First-principles data

PBE0-D3(BJ)/SMD//B3LYP-D4 run on aqueous acid attack by H3O⁺ on cluster-modeled GaP (GaCl2(H2O)-PH2) with hydrolytic Ga-P bond rupture, explicit solvation by 3 extra waters, 1 molar etchant, hydrolytic mechanism (remark: this method missed its lab check; includes the metal's uptake of water; the metal may hold too few waters) finished: Gibbs free energy of the reactant complex relative to the separated reactants at 25 °C = 18.7 kJ mol⁻¹, ΔG(TS1) vs. separated reactants (H transfer, 25 °C) = 44.5 kJ mol⁻¹, G_rel of the intermediate (bond retained, no new ligand but H₂O on the metal, T = 25 °C, isolated reactants as zero) = 16.5 kJ mol⁻¹, ΔG of TS2 vs. separated reactants (Ga–P cleavage, 25 °C) = 22.2 kJ mol⁻¹, product-complex free energy at 25 °C, referenced to the free reactants = 8.7 kJ mol⁻¹
LC-ωPBE-D3(BJ)/SMD//B3LYP-D4 run on Si-O bond breaking in silicon oxynitride (modeled by the cluster Si(NH2)2(OH)-OSiH3) by H2O with assistance from H3PO4 in aqueous solution, associative pathway, 3 additional explicit waters, etchant concentration 1 mol/L (remark: this method missed its lab check) finished: Gibbs free energy of the reactant complex relative to the separated reactants at 25 °C = -6.2 kJ mol⁻¹, relative Gibbs energy of intermediate 1 (adduct, 25 °C, separated reactants = 0) = -38.0 kJ mol⁻¹, relative free energy of the second transition structure (H transfer) at 25 °C, with the sum of the isolated reactants set to zero = -21.4 kJ mol⁻¹, Gibbs free energy of the second intermediate (adduct) relative to the separated reactants at 25 °C = -67.6 kJ mol⁻¹, free energy of the Si–O bond-forming transition state TS3 relative to the isolated reactants at 25 °C = -32.4 kJ mol⁻¹, Int3 adduct free energy vs. free reactants (25 °C) = -60.8 kJ mol⁻¹
LC-ωPBE-D3(BJ)/SMD//B3LYP-D4 run on HF2⁻ pathway for Si–O cleavage of the SiO_xN_y model cluster Si(NH2)(OH)2-OSiH3 in water, associative pathway, 3 additional explicit waters, etchant concentration 1 mol/L (remark: this method missed its lab check) finished: Gibbs free energy of the reactant complex relative to the separated reactants at 25 °C = 10.9 kJ mol⁻¹, relative Gibbs energy of TS1 (Si-F formation, 25 °C, separated reactants taken as zero) = 41.8 kJ mol⁻¹, relative Gibbs energy of intermediate 1 (adduct, 25 °C, separated reactants = 0) = -23.2 kJ mol⁻¹, G(TS2) − ΣG(isolated reactants) for the Si–F bond-forming step at 25 °C = 29.8 kJ mol⁻¹, Gibbs free energy of the second intermediate (adduct) relative to the separated reactants at 25 °C = -15.2 kJ mol⁻¹, free energy at 25 °C of the third activated complex (cleavage of the Si-O bond) with the separated reactants taken as zero = 43.8 kJ mol⁻¹
ωB97M-V/C-PCM//B3LYP-D4 run on aqueous cleavage of the Sn-O bond of Sn(OH)3-OIn(OH)2(H2O) (a cluster model of an oxide of In, Ga, Zn or Sn, such as IGZO or ITO) by HF2⁻, plus 3 explicit H2O, etchant conc. 1 M, route beginning with attachment of the incoming group to the metal (remark: this method missed its lab check; includes the metal's uptake of water; the metal may hold too few waters; forms with a further bridge, which can be much lower, were left out) finished: Gibbs free energy of the reactant complex relative to the separated reactants at 25 °C = -74.1 kJ mol⁻¹, G(TS1) − G(separated reactants) for Sn–F bond formation with H transfer at 25 °C = -69.8 kJ mol⁻¹, free energy of intermediate 1 (bond not yet cleaved, new ligand other than water bound to the metal) at 25 °C with respect to the separated reactants = -121.0 kJ mol⁻¹, G(TS2) − ΣG(isolated reactants) for the Sn–F bond-forming step at 25 °C = -81.1 kJ mol⁻¹, relative Gibbs energy ΔG of INT2 (bond uncleaved, incoming non-water group bound to the metal, 25 °C, separated reactants as zero) = -147.0 kJ mol⁻¹, free energy at 25 °C of the third activated complex (cleavage of the Sn-O bond) with the separated reactants taken as zero = -96.4 kJ mol⁻¹
LC-ωPBE-D3(BJ)/SMD//B3LYP-D4 run on breaking of the Si-N bond in a cluster model of SiCN, Si(NH2)3-NHCH3, on reaction with HF in the aqueous phase, associative pathway, 3 additional explicit waters, etchant concentration 1 mol/L (remark: this method missed its lab check) finished: Gibbs free energy of the reactant complex relative to the separated reactants at 25 °C = -18.4 kJ mol⁻¹, relative Gibbs energy of TS1 (Si-F formation, 25 °C, separated reactants taken as zero) = -0.3 kJ mol⁻¹, Gibbs energy of the addition intermediate at 25 °C measured from the isolated reactants = -56.9 kJ mol⁻¹, ΔG of TS2 vs. separated reactants (Si–N cleavage, 25 °C) = -25.6 kJ mol⁻¹, product-complex free energy at 25 °C, referenced to the free reactants = -96.6 kJ mol⁻¹
r²SCAN-D4/SMD//B3LYP-D4 run on cleavage of the Si–N bond of the silicon nitride cluster model Si(NHSiH3)F2-NHSiH3 by H3PO4 in aqueous solution, associative pathway, 3 additional explicit waters, etchant concentration 1 mol/L (remark: this method missed its lab check) finished: Gibbs free energy of the reactant complex relative to the separated reactants at 25 °C = 24.6 kJ mol⁻¹, relative Gibbs energy of TS1 (Si-O formation, 25 °C, separated reactants taken as zero) = 28.7 kJ mol⁻¹, relative Gibbs energy of intermediate 1 (adduct, 25 °C, separated reactants = 0) = 21.8 kJ mol⁻¹, relative Gibbs energy of TS2 (2 H transfers, 25 °C, separated reactants = 0) = 24.2 kJ mol⁻¹, Gibbs free energy of the second intermediate (adduct) relative to the separated reactants at 25 °C = -8.5 kJ mol⁻¹, free energy at 25 °C of the third activated complex (cleavage of the Si-N bond) with the separated reactants taken as zero = 6.1 kJ mol⁻¹
PBE0-D3(BJ)/SMD//B3LYP-D4 run on aqueous cleavage of the Si-O bond of Si(OH)-O at a bridgehead of the cage Si(OSiH2O)3SiH (a cluster model of SiO2) by H3PO4, associative pathway, 3 additional explicit waters, etchant concentration 1 mol/L (remark: this method missed its lab check) finished: Gibbs free energy of the reactant complex relative to the separated reactants at 25 °C = 15.3 kJ mol⁻¹, relative Gibbs energy of TS1 (Si-O formation, 25 °C, separated reactants taken as zero) = 61.9 kJ mol⁻¹, Gibbs energy of the addition intermediate at 25 °C measured from the isolated reactants = 52.1 kJ mol⁻¹, G_rel of transition state 2 (H transfer and Si–O bond rupture, 25 °C, zero at the isolated reactants) = 70.2 kJ mol⁻¹, product-complex free energy at 25 °C, referenced to the free reactants = 12.2 kJ mol⁻¹
ωB97M-V/SMD//B3LYP-D4 run on the aqueous cleavage of the Si-Si bond of Si(SiH3)(OH)F-SiH3 (a cluster model of silicon) by F⁻, 3 further explicit waters, etchant at 1 mol/L, associative path (remark: this method missed its lab check) finished: Gibbs free energy of the reactant complex relative to the separated reactants at 25 °C = 17.6 kJ mol⁻¹, relative Gibbs energy of intermediate 1 (adduct, 25 °C, separated reactants = 0) = 1.0 kJ mol⁻¹, G_rel of the second TS (Si–Si bond rupture, 25 °C, zero at the isolated reactants) = 42.7 kJ mol⁻¹, Gibbs free energy change at 25 °C from the separated reactants to the second intermediate, with the bond broken and a new group bonded to the central atom = 30.5 kJ mol⁻¹, ΔG(TS3, 2 H transfers) vs. separated reactants at 25 °C = 42.5 kJ mol⁻¹, product-complex free energy at 25 °C, referenced to the free reactants = -114.5 kJ mol⁻¹
LC-ωPBE-D3(BJ)/SMD//B3LYP-D4 run on aqueous cleavage of the Si-O bond of SiF3-OAs(OH)2 (a cluster model of arsenic-doped oxide) by water, associative pathway in pure water, 3 extra explicit H2O (remark: this method missed its lab check) finished: Gibbs free energy of the reactant complex relative to the separated reactants at 25 °C = 16.5 kJ mol⁻¹, relative Gibbs energy of TS1 (Si-O formation, 25 °C, separated reactants taken as zero) = 27.9 kJ mol⁻¹, relative Gibbs energy of intermediate 1 (adduct, 25 °C, separated reactants = 0) = 12.8 kJ mol⁻¹, Gibbs free energy of the second intermediate (adduct) relative to the separated reactants at 25 °C = 3.7 kJ mol⁻¹, Int3 adduct free energy vs. free reactants (25 °C) = 21.1 kJ mol⁻¹, G(TS4) − G(separated reactants) for Si-O cleavage at 25 °C = 25.3 kJ mol⁻¹
ωB97M-V/C-PCM//B3LYP-D4 run on aqueous Si-N bond scission in Si(OH)3-NHSiH3 (a cluster representing silicon nitride) by H3PO4 in the presence of H3O⁺, associative mechanism, 3 additional explicit waters, preformed etchant complex at 1 mol/L (remark: this method missed its lab check) finished: Gibbs free energy of the reactant complex relative to the separated reactants at 25 °C = 1.7 kJ mol⁻¹, relative Gibbs energy of TS1 (Si-O formation, 25 °C, separated reactants taken as zero) = 31.8 kJ mol⁻¹, Gibbs energy of the addition intermediate at 25 °C measured from the isolated reactants = -8.4 kJ mol⁻¹, ΔG of TS2 vs. separated reactants (Si–N cleavage, 25 °C) = 5.2 kJ mol⁻¹, product-complex free energy at 25 °C, referenced to the free reactants = -63.7 kJ mol⁻¹
r²SCAN-D4/SMD//B3LYP-D4 run on Si–C bond cleavage in the SiC or SiCO cluster model Si(OH)3-CH2Si(OH)3 by OH⁻ in aqueous solution, associative pathway, 3 additional explicit waters, etchant concentration 1 mol/L (remark: this method missed its lab check) finished: Gibbs free energy of the reactant complex relative to the separated reactants at 25 °C = -20.5 kJ mol⁻¹, G(TS1) − G(separated reactants) for Si–O bond formation with H transfer at 25 °C = 23.2 kJ mol⁻¹, Gibbs energy of the addition intermediate at 25 °C measured from the isolated reactants = 12.6 kJ mol⁻¹, ΔG of TS2 vs. separated reactants (Si–C cleavage + H transfer, 25 °C) = 84.2 kJ mol⁻¹, product-complex free energy at 25 °C, referenced to the free reactants = -112.9 kJ mol⁻¹
PBE0-D3(BJ)/SMD//B3LYP-D4 run on the aqueous cleavage of the Si-N bond of SiF3-NHSiH3 (a cluster model of silicon nitride) by F⁻, 3 further explicit waters, etchant at 1 mol/L, associative path (remark: this method missed its lab check) finished: Gibbs free energy of the reactant complex relative to the separated reactants at 25 °C = 20.4 kJ mol⁻¹, relative Gibbs energy of intermediate 1 (adduct, 25 °C, separated reactants = 0) = -26.8 kJ mol⁻¹, G(TS2) − ΣG(isolated reactants) for the Si–O bond-forming step at 25 °C = 11.9 kJ mol⁻¹, Gibbs free energy of the second intermediate (adduct) relative to the separated reactants at 25 °C = 8.9 kJ mol⁻¹, ΔG(TS3, 2 H transfers) vs. separated reactants at 25 °C = 18.3 kJ mol⁻¹, Int3 adduct free energy vs. free reactants (25 °C) = -41.5 kJ mol⁻¹